Computed values

Within PBEsol, rutile tin dioxide is found to have a bulk modulus of 190 GPa. Experimentally, SnO2 (P42/mnm) has a bulk modulus of 218 GPa (cassiterite, isothermal).